Computed values

cubic cadmium oxide (CdO) (Fm-3m), Br_{O}, 1 out of 16 | MS-B86bl | density of states within about 0.4 eV of the Fermi energy: 0.038 states/eV per atom
Pt6Ni5P (Immm), (001) surface, 5.7 Å film | PBEsol | density of states within about 0.2 eV of the Fermi energy: 1.431 states/eV per atom | spin polarization ratio near the Fermi energy: -54.62 % | maximum site-projected spin moment: 0.787 Bohr magnetons
LiNbO3-type MgTiO3, Sr_{Ti}, 1 out of 8 | rMS-RPBEl | calculated largest Eg near the Fermi energy: 2.258 eV | calculated E_gap (HOMO-LUMO): 0.688 eV; vs lab value: undoped MgTiO3 (R-3): band gap 3.7 eV (298 K)
orthorhombic scandium indium gallium nitride (Sc4InGaN6) (Pmm2), neutral V_{Sc} (site 4 of 4), 24-atom simulation cell, with respect to the elemental phases | MS1 | energy of formation: 9.74 eV
orthorhombic intermetallic Zr2Ir3Ni3 (Pmmm), Cu_{Ni} (next to 6 Ir, 2 Ni and 4 Zr), 1 out of 12 | HISS | density of states within about 0.4 eV of the Fermi energy: 0.468 states/eV per atom
cubic intermetallic MgLa4Co (F-43m) | vdW-DF2 | density of states within about 0.4 eV of the Fermi energy: 1.200 states/eV per atom
monoclinic CdZn3S3Te(010) surface (Cm), 5.9 Å thin film | r2SCAN | surface energy per unit area: 0.29 J m⁻²
ZrTiN2 (P-3m1), neutral Zr-on-Ti antisite (site 2 of 2), 48-atom cell, from the pure elements | PBEsol | energy of formation: 0.02 eV
trigonal rubidium sodium manganese hydride (Rb2NaMnH6) (P-3m1), (11-20) surface plane, 11.9 Å thin film | HSE06 | calculated bandgap energy: 1.70 eV
monoclinic intermetallic Sr3Cu4Al2 (C2/m) | r2SCAN | shortest interatomic distance: 2.469 Å
orthorhombic Ba2Ti2Fe2As4O (Fmmm), S_{As} (next to 4 Ti), 1 out of 12 | PBEsol+DMFT | largest long-lived d-shell local moment in the paramagnetic state: 0.447 Bohr magnetons | largest instantaneous d-shell moment m_inst: 1.841 Bohr magnetons
tetragonal barium niobium sulfide (Ba3Nb2S7) (I4/mmm), neutral S_{i}, cell size N_atoms = 24 | HSE06 | density of states within about 0.4 eV of the Fermi energy: 0.224 states/eV per atom